Calculated properties

Formula	Symmetry	System	Theory	Remark	Result
CH3CH2I* → CH2CH2I* + H* on Ru(0001) precovered with 2.9 CH2CHCH2/nm²	-	lateral cell area: 1.02 nm²	rev-vdW-DF2	this method missed its lab check on clean surfaces' barriers; an adsorbed state may be short-lived	reverse reaction barrier with respect to separately adsorbed products 0.60 eV
amorphous 4:1:1 indium-gallium-zinc oxide	-	O atom (bonded to 3 In; 3.85 Å from the defect) at interstitial H (charge +1; as a hydroxyl; nearest metals Zn at 2.4 Å, Zn at 2.5 Å, In at 2.6 Å, Ga at 2.6 Å and Ga at 2.8 Å)	r2SCAN	such values missed their lab check; a learned potential made the glass	¹⁷O QCC (C_Q) 5.00 MHz; EFG asymmetry parameter η 0.25
aqueous Cd-S scission with HBr as the etching species (Cd(OH)(H2O)2-SH cluster for CdS)	-	via initial addition of the incoming ligand to the metal, 1 M etchant as a preformed complex, 3 added explicit waters	r2SCAN-D4/SMD//B3LYP-D4	this method missed its lab check; the change with temperature is unreliable; the metal has fewer neighbors than in many solids, so may react far more easily than its film; the metal may hold too few waters; ωB97M-V's barriers on metals are below measured ones	log₁₀(k_TST/s⁻¹) per bond (80 °C, [preassociated etchant] = 1 M) 4.9
orthorhombic HfO2 (hafnium oxide)	Pca21, no. 29	complex of Si incorporated on the Hf sublattice and Ti incorporated on the Hf sublattice, charge -3, spin 3/2, about C1 symmetry, nucleus: O with 1 Si at 1.70 Å and 2 Hf at 2.09 to 2.23 Å, 3.18 Å from the atom with the most spin	HSE06	a state with opposed spins is lower; the ground state is unsure; the electron may be partly the host's own	a_iso(¹⁷O) -15.2 MHz; axial component of the ¹⁷O hyperfine tensor, (A∥ − A_iso)/2 -2.13 MHz; net unpaired spin inside the atomic Voronoi polyhedron 0.045 electrons; spin-up minus spin-down s occupation in the atom's PAW sphere 0.005 electrons; p-projected spin magnetization within the atom's PAW sphere 0.030 electrons
ferroelectric lithium tantalate	R3c, no. 161	Hf incorporated on the Ta sublattice, under the most favourable growth conditions for the dopant, Δμ_Hf = -9.21 eV and Δμ_Ta = -8.51 eV relative to the elemental phases	r2SCAN with HSE06 band edges	not checked against measurements	defect formation energy of the +1 charge state for E_F at the valence band edge 1.10 eV
bixbyite In2O3	Ia-3	Mg on In's site, on the 24d site with 6 O neighbours at a mean 2.19 Å, with the pure elements as reservoirs	HSE06	not checked against measurements	E_form (E_F at midgap) -0.21 eV; favoured charge state with the Fermi energy at the middle of the band gap -1 e; defect formation energy of the +1 charge state for E_F at the valence band edge -1.34 eV; defect formation energy of the -1 charge state for E_F at the valence band edge 1.09 eV
Si0.5Ge0.5(100)-2×1 passivated with one hydrogen atom per dimer atom	-	recoil ejection of GeH from the surface, single trajectory, recoil energy 9.832 eV, whole GeH group kicked along the outward surface normal, 3 Ge–Si bonds to the surface, group's Ge atom 1.49 Å below the topmost atom, 1.22 nm² cell, 0 K	r2SCAN molecular dynamics	-	PE gain (t = 10.2 fs) 0.85 eV; PE gain (t = 21.53 fs) 2.62 eV; PE gain (t = 34.14 fs) 4.51 eV; PE gain (t = 49.46 fs) 5.58 eV; PE gain (t = 67.21 fs) 5.60 eV; PE gain (t = 87.93 fs) 6.45 eV
orthorhombic antimony selenide	-	Mg incorporated on the Sb sublattice, Wyckoff 4c, CN = 6 (Se), d_avg = 2.95 Å, growth conditions minimizing the formation energy, with μ_Mg − μ_Mg(element) = -2.88 eV and μ_Sb − μ_Sb(element) = -0.62 eV	r2SCAN+rVV10 with HSE06 band edges	not checked against measurements	defect formation energy of the +1 charge state for E_F at the valence band edge 0.54 eV; defect formation energy of the -1 charge state for E_F at the valence band edge 1.18 eV; E_form (E_F at midgap) 0.48 eV
Si(001)–HfO2 interface	-	Si atom (bonded to 4 Si at 2.34 to 2.62 Å; 0.6 Å from the defect's centre; 4.2 Å into the Si from the interface) at a Si vacancy (charge 0; 4.6 Å into the Si from the interface) in a stack	HSE06 ΔSCF	atoms' shifts narrowly missed their lab check; one small model of the interface; atoms move off their sites; the defect has rebonded away from its first site; the frozen core made Si's shifts 12% too large in test molecules	ΔE_B(Si 2p) relative to the same atom in the defect-free system 0.59 eV
4H-silicon carbide	P63mc, no. 186	complex of interstitial C and interstitial C, total magnetic moment 0 μB for q = +2 and 1 μB for q = +1	r2SCAN	from an extrapolated curve; such barriers missed their lab check, and real ones can be far lower	classical barrier to electron trapping by the defect in charge state +2, from configuration-coordinate curves 1.88 eV
an O vacancy near the interface of HfSiO4 on Si(001)	-	7.4 Å into the amorphous HfSiO4 from interface 2, the lower (001) face of Si against HfSiO4, at a site bonded to 1 Hf + 1 Si	HSE06	one site in one model; a metastable level; this method missed its lab check; includes rebonding	ΔQ between the relaxed geometries of charge states +1 and 0 22.4 amu^½ Å
monoclinic ZrO2	P21/c	F on O's site next to Nb on Zr's site, charge +1, spin 1/2, on the O site with 3 Zr at a mean 2.09 Å, about C1 symmetry, nucleus: O with 1 Nb at 2.08 Å and 3 Zr at 2.19 to 2.29 Å, 2.08 Å from the atom with the most spin	HSE06	-	a_iso(¹⁷O) 2.22 MHz; axial component of the ¹⁷O hyperfine tensor, (A∥ − A_iso)/2 -4.08 MHz; ¹⁷O NQCC -1.69 MHz; EFG asymmetry parameter η 0.72; net unpaired spin inside the atomic Voronoi polyhedron 0.030 electrons; p-projected spin magnetization within the atom's PAW sphere 0.008 electrons
rhombohedral barium titanate	R3m, no. 160	Au incorporated on the Ba sublattice, chemical potentials referenced to the elemental phases	HSE06	not checked against measurements	E_form (E_F at midgap) 8.45 eV; favoured charge state with the Fermi energy at the middle of the band gap -1 e; defect formation energy of the +3 charge state for E_F at the valence band edge 6.28 eV; defect formation energy of the +1 charge state for E_F at the valence band edge 6.43 eV; defect formation energy of the -1 charge state for E_F at the valence band edge 10.53 eV
Ruddlesden-Popper Ba4Ti3O10	-	stress-free, space group Fmm2, the ideal Ruddlesden-Popper cell's axes a ≤ b	r2SCAN+rVV10	not checked against measurements	mean Ti polar displacement along the a axis 0.101 Å; mean polar off-centring of titanium along the b axis 0.101 Å; average polar displacement of Ti along c 0.000 Å
rhombohedral YOF	R-3m	N on O's site	G₀W₀@r2SCAN + r2SCAN relaxation energies	the host's gap may be too narrow; not converged with the cell's size; not checked against measurements	ε(0/1−) − E_v 2.97 eV
wurtzite GaN	P63mc	Cd on Ga's site next to Fe on Ga's site, in its lowest form at each charge	r2SCAN	not checked against measurements	minimum principal component of the elastic dipole tensor for q = 0 (positive = expansive) 6.0 eV; second-largest principal component of the elastic dipole tensor for charge state 0 (positive if the defect expands the lattice) 11.4 eV; largest principal value of the elastic dipole tensor in charge state 0 (positive for lattice expansion) 11.5 eV
Ga diffusion along the coincidence interface of Rh(111) with O-terminated α-quartz SiO2(0001)	-	coincidence-site match of 13:4 surface cells, θ = 13.9°, SiO2 strain -1.5%, -1.5%	RPBE	the same calculation in r2SCAN missed its lab check; an idealized interface	Ga_Rh–V_Rh pair migration barrier along [-101] 2.42 eV; Ga_Rh–V_Rh pair migration barrier along [1-21] 2.42 eV; E_m of the Ga interstitial/interstitialcy along [-101] 1.33 eV; E_m of the Ga interstitial/interstitialcy along [1-21] 1.33 eV
cubic Ir (iridium)	Fm-3m, no. 225	decohesion at a (111) layer of vanadium atoms substituting for iridium, V areal density 3.91 nm⁻², i.e. 1 per 4 in-plane primitive cells, uncharged cell, interlayer spacing 2.22 Å at the cut	PBEsol on rescaled r2SCAN geometries	not checked against measurements; may be of another magnetic state	relaxed cleavage energy (sum over both faces) 5.67 J/m²
Cr-doped Al(111) with 0.25 ML Cr substituted in the surface layer	-	-	PBEsol	the added element's arrangement is assumed	d-band center of surface-layer Cr relative to the Fermi level 0.24 eV
surface-hydroxylated anatase TiO2(001) (4.7 OH_t/nm²)	-	surface Ti atom (bonded to 5 O, and to N of the adsorbate; 1.6 Å below the adsorbate-free surface's top heavy atom) beside intact adsorbed HNMe2, at a coverage of 0.78/nm²	PBEsol ΔSCF on r2SCAN+rVV10 geometries	the real surface's full reconstruction is left out; at best metastable, as a reacted form is lower; less sure for a transition metal in a compound	E_B(Ti 2p3/2) − E_B(substrate Ti 2p3/2) -0.12 eV
manganese substituted for silicon at the (101) twin boundary in MnP-structured NiSi	-	segregant areal density 1.98 nm^-2	r2SCAN + Landauer transport	this method missed its lab check on pure metals' clean boundaries; a lower structure may exist; what a magnetic solute adds depends strongly on the functional; may not be converged	solute-induced increase in specific grain boundary resistance 0.79 fΩ m²; specific resistance 2.46 fΩ m²; mean electron reflectance 60.6 %; area-normalised Landauer conductance, G/A 0.2463 ×10¹⁵ S/m²
antimony-doped diamond (Fd-3m, 0.781% of C sites substituted, 1.4×10²¹ cm⁻³)	-	periodic charge-neutral doping, pristine r2SCAN lattice constants, SOC not included	r2SCAN	the same calculation in HSE06 missed its lab check	calculated doped-minus-undoped band gap difference using the host-like band edges -0.182 eV
antiparallel bilayer of GaSe-type InS on ZrSe2 with its upper layer shifted 1/6 of the cell's long diagonal from AbC CbbC stacking	-	A/B/C positions listed from the lowest plane, anions capitalized, commensurate cell from straining to a common lattice, AbC AccA is at 1/3	r2SCAN+rVV10	not checked against measurements	energy relative to AbC AccA stacking 50.16 meV per unit cell; spacing of the atomic planes bounding the van der Waals gap 3.435 Å; electrostatic potential offset between vacuum plateaus (top minus bottom) 53.2 mV
SnO2:Mn (P42/mnm, 4.17% of the Sn sublattice, [Mn] = 1.1×10²¹ cm⁻³)	-	periodic charge-neutral doping, pristine r2SCAN lattice constants, SOC not included	HSE06 on r2SCAN geometries	not checked against measurements	band center of the lowest minority-spin Mn d-derived CB state above the valence-band maximum 4.43 eV; bottom of the lowest minority-spin Mn d level in the conduction band, above the valence band edge 4.13 eV; top of the lowest minority-spin Mn d level in the conduction band above the valence band edge 4.75 eV; percent occupancy of the lowest minority-spin Mn d resonant level in the conduction band 0.0 %; PDOS weight on Mn of the lowest minority-spin Mn-d conduction-band level 81 %